DFT results

According to rev-vdW-DF2, Hf(MeCp)2(NH3) adsorbed on Hf/N-terminated HfN(100) (remark: this method missed its lab check; some starts fell apart, so it may be short-lived) has a formation energy relative to Hf(s), CH₄(g), NH₃(g) and H₂(g) of 9.99 eV.
According to rev-vdW-DF2, the Cl-transfer step from adsorbed CH₃Cl to the Rh(100) surface, CH₃Cl* → CH₃* + Cl* (remark: not checked against measurements) has a reaction energy at infinite separation of the adsorbed species of -1.50 eV.
At the r²SCAN+rVV10 level, zinc- and silicon-codoped wurtzite AlN, with 16.7% and 16.7% of cation sites occupied, respectively (+1% biaxially strained (0001) film, disorder represented by a single Al₃₂Zn₈Si₈N₄₈ SQS, concerted polarization flip through the flat-layered hexagonal structure) (remark: this method missed its lab check; real films switch at far lower fields) shows a forward intrinsic coercive field (maximum-slope estimate from the switching path) of 38.4 MV/cm and a backward intrinsic coercive field (maximum-slope estimate from the switching path) of 38.4 MV/cm.
At the HSE06 on r²SCAN geometries level, GaAs (F-43m) with F on 6.25% of the As sites (1.4×10²¹ cm⁻³) (periodic array of neutral dopants, at the undoped r2SCAN lattice, site symmetry mm2, no spin-orbit coupling) (remark: not checked against measurements; the host is distorted throughout the cell) shows a shift of the lowest VBM sublevel (doped − undoped) of -0.299 eV, a spectral weight of the lowest sublevel of the split valence band edge of 48 %, a doping-induced shift of the second-lowest sublevel of the split valence band edge of 0.033 eV and a VBM spectral weight (second split component from the bottom) of 28 %.
At the r²SCAN + transition-state theory with a kT/h prefactor level, a Ge3≡Ge• dangling bond near the GeO₂/Ge(001) interface (0.9 Å into the Ge from interface 1, total charge +1, reaction: Ge-H → bare Ge + H in a nearby bond) (remark: one path at one site in one model; a carrier stays in the bands, so the reacting atoms have another charge; not checked against measurements) shows a base-10 logarithm of the zero-point-corrected forward rate in s⁻¹ at 125 °C of -10.8, a base-10 logarithm of the zero-point-corrected forward rate in s⁻¹ at 400 °C of -0.9, a log10(k_reverse [s⁻¹]) at 125 °C, incl. ZPE of 4.2 and a log10(k_reverse [s⁻¹]) at 400 °C, incl. ZPE of 8.0.
According to r²SCAN ΔSCF on r²SCAN+rVV10 geometries, an O atom (bonded to C and Zr; accepting an H bond from O; one of 4 alike) of intact adsorbed Zr(OEt)4 on OH-terminated α-cristobalite SiO₂(101) bearing 4.9 single Si–OH groups per square nanometer (adsorbed at a surface density of 0.61 × 10¹⁴ per cm²) (remark: not checked against measurements) has a core-level O 1s binding-energy shift (relative to O bonded to C and Zr in gaseous Zr(OEt)4) of 0.01 eV, an initial-state part of the O 1s shift (relative to O bonded to C and Zr in gaseous Zr(OEt)4) of 0.70 eV and a final-state (screening) part of the O 1s shift (relative to O bonded to C and Zr in gaseous Zr(OEt)4) of -0.69 eV.
At the ωB97M-V/SMD//B3LYP-D4 level, the intermediate that forms as HBr cleaves the Mo–O bond of an aqueous MoO₂(OH)-OMoO₂OH cluster representing MoO₃ (3 further explicit waters, etchant at 1 mol/L, its parts already together, a path on which the metal first binds the new group; at this point: with the bond whole and a new group other than water on the metal) shows a Wiberg bond index (WBI) for the Mo-O bond to the departing group of 0.64.
At the HSE06 on r²SCAN geometries level, 1.4×10²¹ cm⁻³ Cd-doped GaAlAs₂ (P-4m2 host, Al-site dopant fraction 12.5%) (ordered alloy, neutral dopants in a periodic supercell, undoped r2SCAN lattice parameters, without SOC) (remark: not checked against measurements) shows a height of the zone-center valley above the bottom of the conduction band in the pure host of 0.049 eV, a doping-induced shift of the Γ valley relative to the conduction band edge of -0.031 eV, an energy of the conduction-band valley on the Γ→M line at 0.94 of its length relative to the CB minimum, undoped host of 0.254 eV and a Δ(E_valley − E_CBM) on doping for the conduction valley at fraction 0.94 from Γ toward M of 0.054 eV.
According to r2SCAN, crystalline InGaZnO₄ (R3m) containing 7.7×10²⁰ cm⁻³ of substitutional Sb on 6.25% of the Ga positions (separate-layer Ga and Zn ordering, periodic doping with neutral dopants, undoped r2SCAN lattice constants kept, 3m site) (remark: not checked against measurements; another form is close in energy, and other methods may prefer it) has a lattice strain Δc/c₀ at zero stress of 0.304 %, an in-plane lattice strain (⊥ c) on relaxing the cell of 0.384 %, a linear lattice dilation per unit dopant density of 4.66 Å3 and a calculated bandgap shift caused solely by the dopants' lattice strain of -0.040 eV.
According to r²SCAN with semicore states, an O atom (bonded to 3 In and 1 Zn at 2.00 to 2.25 Å) in amorphous In-Ga-Zn-O (In:Ga:Zn = 5:1:3) (quenched structure 5, no defects) (remark: such values missed their lab check; a learned potential made the glass) has a ¹⁷O C_Q of 4.81 MHz.
At the HISS level, the Hᵢ–Cl_C center in 4H-silicon carbide in P6₃mc, no. 186 (at the h site of C, total magnetic moment 0 μ_B for q = 0 and 1 μ_B for q = -1) (remark: depends on the cell's size; this method missed its lab check) shows a (0/1-) thermodynamic transition level above the valence band edge of 3.38 eV and a (0/1-) thermodynamic transition level below the conduction band edge of 0.30 eV.
At the r²SCAN ΔSCF on HSE06 geometries level, a Si atom (bonded to 2 O at 1.63 Å and 2 Si at 2.32 to 2.36 Å; bonded to the added O; 1.1 Å into the Si from the interface) at a regular Si-Si bond with added O (charge 0; 0.9 Å into the Si from the interface) in a stack of Si₄O₅N₂ layer on the (001) surface of silicon (remark: atoms' shifts narrowly missed their lab check; one small model of the interface; the frozen core made Si's shifts 12% too large in test molecules) shows a XPS binding-energy shift of Si 2p from the same atom's defect-free value of 0.61 eV.
According to LDA, single-layer SnS-type SiGeS₂ with upper Si/S and lower Ge/S atoms (geometry optimization started from a polar phase) (remark: not checked against measurements; another form is lower than the polar one) has a valence band maximum with respect to the top-surface vacuum level of -5.303 eV and a CBM energy referenced to the top-surface vacuum level of -4.333 eV.
According to DD-RSH-CAM, the point defect O_As in ordered AlSb₀.₁₂₅As₀.₈₇₅ in F4̄3m, no. 216 (ordered-alloy host, Wyckoff position 24g, coordinated by 4 Al atoms (mean bond length 2.47 Å)) has a dNN(O–Al) at q = +1 of 1.91 Å, a distance of the O atom from the lattice site, charge +1 of 0.67 Å, a dNN(O–Al) at q = -1 of 1.73 Å and a distance of the O atom from the lattice site, charge -1 of 1.04 Å.
According to PBEsol ΔSCF on r²SCAN+rVV10 geometries, a surface Si atom (bonded to 3 Co and 2 Si, and to Cl of the adsorbate; level with the adsorbate-free surface's top heavy atom) beside intact adsorbed MoOCl4 on CoSi₂(111) (bare, Si-Co-Si termination) (adsorbed at a surface density of 0.91 × 10¹⁴ per cm²) (remark: its lab check passed, but had no case like this; partly dissociated, with a bond stretched by over 18%; at best metastable, as a reacted form is lower) has a Si 2p3/2 core-level binding energy relative to EF (calibrated against one experimental peak) of 99.69 eV and a Si 2p3/2 chemical shift referenced to the substrate's own Si 2p3/2 line of 0.11 eV.
According to HSE06 on r²SCAN geometries, a Zn atom (bonded to 4 O; 2.99 Å from the defect) at an O vacancy holding two H (charge +2; as one H on metal and a hydroxyl; the missing O was bonded to 2 In and 2 Zn; nearest metals In at 2.1 Å, Zn at 2.1 Å, Zn at 2.4 Å, In at 2.8 Å and Zn at 3.0 Å) in amorphous indium zinc oxide with an atomic In:Zn ratio of 1:2 (remark: such values missed their lab check; a learned potential made the glass) has a nuclear quadrupole coupling constant C_Q of ⁶⁷Zn of 31.2 MHz.
According to HSE06, the point defect Cr_Ti in rutile (titanium dioxide) (charge 0, spin 1, about C2 symmetry, nucleus: Ti with 6 O at 1.90 to 2.01 Å, 2.93 Å from the atom with the most spin, mean of 2 alike) (remark: hardly checked against measurements for such a metal) has an isotropic part of the ⁴⁷Ti hyperfine tensor of -2.86 MHz and a dipolar hyperfine constant T for ⁴⁷Ti (A∥ = a_iso + 2T) of -0.24 MHz.
According to HSE06 on r²SCAN geometries, a Zn atom (bonded to 5 O; to 4 O without the defect; 2.45 Å from the defect) at interstitial H (charge -1; as a hydroxyl; nearest metals Zn at 2.4 Å, Zn at 2.4 Å, Ga at 2.6 Å, In at 2.7 Å and Ga at 3.0 Å) in amorphous In-Ga-Zn-O (In:Ga:Zn = 1:3:6) (remark: such values missed their lab check; a learned potential made the glass; metals trap two of the electrons, and in HSE06 such forms are almost never as stable as charge +1; includes a lasting rearrangement of the glass) has a nuclear quadrupole coupling constant C_Q of ⁶⁷Zn of 23.4 MHz.
At the HSE06-D3(BJ)//r²SCAN+rVV10 level, the etch step (*Cl)2(*O)2AlCl → the surface without it + AlCl3(g) (AlCl3 leaving; once the site has reacted with 3 HCl) on bare (11̄02)-oriented α-Al₂O₃ surface (1.22 nm² surface cell) (remark: not checked against measurements; other bonds change too) shows a ΔE_rxn (to separated products) of 3.13 eV.
According to ωB97M-V//r²SCAN+rVV10, the reaction In(tfac)2* + F* → In vacancy + InF(tfac)2(g) (tfac = trifluoroacetylacetonate) at a top In atom (originally bonded to 3 O and 3 F) on F-terminated bixbyite In₂O₃(111) (3.4 F nm⁻²) (1.78 nm² surface cell) (remark: not checked against measurements; a state may be metastable) has an E_des(etch product) of 5.39 eV.
According to HSE06, Be on Hf's site in HfZrO4 in P-1 (an ordered alloy, with the pure elements as reservoirs) (remark: a hybrid suits this metal reservoir poorly; not checked against measurements) has a formation energy with the Fermi level at midgap of 5.84 eV, a q minimizing the formation energy E_f(q) at EF = Eg/2 above the VBM of -2 e and a ΔEf(q = -2) with the Fermi energy at the VBM of 11.29 eV.
At the HSE06 level, an O-vacancy–H complex near the interface of non-crystalline Al₂O₃ on ZnO(112̄0) (located in ZnO, interface 1 at a distance of 0.5 Å) (remark: one site in one model; not checked against measurements) shows a binding energy of H (positive for bound) referenced to the H interstitial 5.5 Å deep in ZnO, EF at the conduction-band minimum of ZnO of 1.51 eV.
According to r²SCAN+rVV10, the etch step CHF3(g) → CHF2 (on 1 Hf and 1 O) + F (on 2 Hf) (CHF3 breaking its C-F bond) on bare m-HfO₂(001) surface (1.06 nm² surface cell) (remark: other bonds change too; the surface is metastable, as it has a lower form) has a difference in zero-point energy between the transition state and the adsorbed state (TS minus adsorbed) of -0.17 eV and a zero-point energy correction to the transition-state energy, relative to the separated reactants of -0.15 eV.
At the r²SCAN+rVV10 level, the band of the Hf-O stretch of OH bonded to Ga and Hf (one mode per cell) at the reacting site after the step O-HfCl3* + H2O → O-HfCl2(OH)* + HCl (earlier: HfCl4 binds at O-H and loses Cl as HCl) on amorphous InGaZnO4 with 6.9 OH per nm² (1.2 nm² cell) (remark: such values missed their lab check in r2SCAN+rVV10; one small patch, and a learned potential made the glass; other bonds also changed, which the equation doesn't show; the product may have lower forms) shows a harmonic vibrational frequency of 524 cm^-1 and a harmonic freq. (deuterated, H → D) of 501 cm^-1.
At the RPBE//rev-vdW-DF2 level, the reaction Al(Cp)* → Al* + (Cp)* on Al/Ru-terminated RuAl(110) (remark: this method puts whole depositions too far uphill; an adsorbate's ring lies on the surface, and has nearly left its metal) shows a reaction energy at infinite separation of the adsorbed species of -0.36 eV.
According to LAK on r²SCAN geometries, an O atom (bonded to 3 Ga; 2.59 Å from the defect) at an O vacancy holding two H (charge +2; as one H on metal and a hydroxyl; the missing O was bonded to 3 Ga; nearest metals Ga at 1.9 Å, Ga at 2.3 Å, Ga at 2.5 Å, Ga at 2.7 Å and Ga at 2.9 Å) in Ga₂O₃ with an amorphous structure (remark: such values missed their lab check; a learned potential made the glass) has a ¹⁷O C_Q of 4.60 MHz.
According to HSE06 ΔSCF on r²SCAN+rVV10 geometries, a C atom (in C7H10NZr; bonded to H, 2 C and Zr; one of 5 alike) of the adsorbed product of the step O-Zr(C5H5)(NMe2)2* → O-Zr(C5H5)(NMeCH2)* + HNMe2 (earlier: ZrCp(NMe2)3 binds at O-H and loses NMe2 as HNMe2) on hydroxylated monoclinic ZrO₂ (1̄11) facet with 4.5 μ-OH groups per nm² (adsorbed at a surface density of 0.75 × 10¹⁴ per cm²) (remark: not checked against measurements; the product may have lower forms) has a C 1s binding energy shift with respect to C bonded to H, 2 C and Zr in the free CpZr(NMe2)3 molecule of -0.56 eV.
According to r²SCAN+rVV10, 4-atom In cluster on the Pt(111) surface (non-reacted adsorption configuration) (remark: this method missed its lab check; the program warned about an electronic state) has an energy change on going from the flat-lying to the heaped or upright form of 1.44 eV.
According to HSE06 on r²SCAN geometries, a Ga atom (bonded to 5 O; 3.75 Å from the defect) at interstitial H (charge +1; as a hydroxyl; nearest metals In at 2.5 Å, Ga at 2.5 Å, Ga at 2.7 Å, Ga at 3.1 Å and Ga at 3.1 Å) in amorphous indium gallium oxide with an atomic In:Ga ratio of 1:1 (remark: such values missed their lab check; a learned potential made the glass; includes a lasting rearrangement of the glass) has a ⁷¹Ga quadrupolar coupling constant C_Q of 22.0 MHz.
At the rev-vdW-DF2 level, the reaction SiHCl3* → SiCl3* + H* on Si-terminated PtSi(011) (axes b < a < c) precovered with 6.3 Cl per nm² (1.58 nm² cell) (remark: the surface itself rearranges) shows a Si-H bond length in the transition state (breaking bond) of 1.74 Å, a rigid-slab imaginary frequency at the first-order saddle point, given as a positive number of 162 cm^-1, a net QTAIM charge on the adsorbate in the transition state of 0.09 e and a ZPE difference between transition state and initial state of -0.05 eV.
According to r2SCAN, t-Hf₀.₅Zr₀.₅O₂:Sr (P42/nmc) with 6.25% Sr on the cation sublattice and 3.12% charge-compensating V_O on the O sublattice (Hf₁₅Zr₁₅Sr₂O₆₂ SQS supercell, one configuration, matched to the polar phase's (111) plane at -2% biaxial strain, own lowest-energy orientation) (remark: the same calculation in r2SCAN+rVV10 missed its lab check; the tetragonal cell is distorted, and is tetragonal only on average) has a ΔE relative to the polar Pca2_1 film of -34.9 meV per formula unit.
According to harmonic transition-state theory on r²SCAN+rVV10//rev-vdW-DF2, the elementary step C₂H₂* → CHC* + H* on the Si-terminated ZrSi₂(021) surface, axes c < a < b (remark: the same calculation in rev-vdW-DF2 missed its lab check on barriers) has a log₁₀ of the forward rate constant kf (s⁻¹) at 200 °C of 4.0, a log₁₀ of the forward rate constant kf (s⁻¹) at 300 °C of 5.6, a log₁₀ of the forward rate constant kf (s⁻¹) at 400 °C of 6.7, a log10 of the reverse reaction rate per site in s⁻¹ at unit coverages and 300 °C of 6.2 and a log10 of the reactive sticking probability at 300 °C of 0.0.